| compound | space group | method | result |
|---|---|---|---|
| monoclinic ZrBa2S4 | P21/m | r²SCAN+rVV10 | hole effective mass along b 0.68 mₑ; effective hole mass mh parallel to [10−1] 3.1 mₑ; hole mass 13° off [101] 4.7 mₑ |
| tetragonal TlNaCl4 | I41/a | r²SCAN+rVV10 | mh* (ab plane) 3.8 mₑ; hole effective mass along the c axis 24 mₑ |
| monoclinic PuCoPb2O6 | C2/m | r²SCAN+U | hole effective mass along b 2.4 mₑ; mh* (14° from c*) 4.2 mₑ; m* of holes at 14° from the a-axis 9.9 mₑ |
| RbIn2TiI6 | P1 | r²SCAN+U+rVV10 | hole mass 17° off [01−1] 0.68 mₑ; m* of holes at 15° from the a-axis 1.6 mₑ; hole mass 17° off [111] 4.6 mₑ |